With r²SCAN, we obtain for NS3Sc4 [Cmmm, orthorhombic] a formation energy per atom of -2.07 eV atom⁻¹.
With r2SCAN+rVV10, we obtain for Cu2SSe3SiZn [Cm, monoclinic] a formation energy per atom of -0.52 eV atom⁻¹.
As measured, BaZrO3 (Pm-3m) has a formation enthalpy of -1779.5 kJ/mol (298 K). Calculations on cubic BaZrO3 [Pm-3m] with HSEsol yield a formation energy per atom of -3.52 eV atom⁻¹.
With r²SCAN, we obtain for Ba4O3 [R-3m] a formation energy per atom of -2.32 eV atom⁻¹.
With r²SCAN, we obtain for BaCaPb [Pnma, orthorhombic] a formation energy per atom of -0.78 eV atom⁻¹.
Calculations on Ir3Se6Te2 [R-3, rhombohedral] with r²SCAN yield a formation energy per atom of -0.30 eV atom⁻¹.
With r2SCAN+rVV10, we obtain for enargite-type copper thiophosphate a formation energy per atom of -0.38 eV atom⁻¹.
With r²SCAN, we obtain for AuPd [I4_1/amd, tetragonal] a formation energy per atom of -0.11 eV atom⁻¹.
With r²SCAN, we obtain for Lu2UO6 [Immm] a formation energy per atom of -3.69 eV atom⁻¹.
With HSEsol, we obtain for GaLaTe2 [R-3m, rhombohedral] a formation energy per atom of -1.14 eV atom⁻¹.
Calculations on N2Y3 [R-3m, rhombohedral] with r2SCAN+rVV10 yield a formation energy per atom of -1.60 eV atom⁻¹.
In the lab, SrTiO3 (Pm-3m) shows a formation enthalpy of -397 kcal/mol (perovskite, 298 K). Calculations on cubic SrTiO3 [Pm-3m] with r²SCAN yield a formation energy per atom of -3.47 eV atom⁻¹.